Calculations on the (010) facet of orthorhombic Ag2ClBr (#42) (5.9 Å film) with HSE yield a calculated energy gap of 3.35 eV. With HSE, we obtain for the (111) facet of cubic RhIn2 (#225) (14.5 Å film) a calculated energy gap of 0.00 eV. With BEEF-vdW, we obtain for tetragonal VRu4Si3 (#123) a calculated energy gap of 0.00 eV. With HSE, we obtain for a (111) thin film of ceria (about 9 Å thick) a calculated energy gap of 3.57 eV. Calculations on triclinic CuAg3Ge2S6 (#1) with HSE yield a calculated energy gap of 1.60 eV. With r²SCAN, we obtain for orthorhombic NiAu2CuSn2 (#71) a calculated energy gap of 0.00 eV. With HSE, we obtain for the (110) surface of SrWO4 (Cmc21) (11.2 Å film) a calculated energy gap of 4.69 eV. With HISS, we obtain for the (11-20) facet of rhombohedral BaThSb2 (#166) (11.5 Å film) a calculated energy gap of 0.40 eV.